DFT-r2SCAN run on Ge2Ta (space group P3212, trigonal), neutral germanium-site vacancy, 27-atom host supercell finished: density of states within about 0.4 eV of the Fermi level = 0.304 states/eV per atom
DFT-PBE run on (11-20) ordered RuNiSi0.5Ge0.5 surface (space group P3m1, trigonal), 4.1 Å thin film finished: work function = 4.79 eV
DFT-PBE run on TiTaSi4 (space group C2/m), (110) surface, 6.9 Å film finished: mean distance to the nearest neighbour = 2.483 Å, distance between the film's outermost nuclei = 5.725 Å, shortest distance between two atoms = 2.386 Å
DFT-PBEsol run on Nb3C2N (space group P6322) finished: density = 8.141 g/cm³, mean distance to the nearest neighbour = 2.211 Å, lattice constant a = 5.272 Å, lattice constant c = 5.369 Å, mean distance from N to its 6 nearest neighbours = 2.211 Å, mean distance from C to its 6 nearest neighbours = 2.211 Å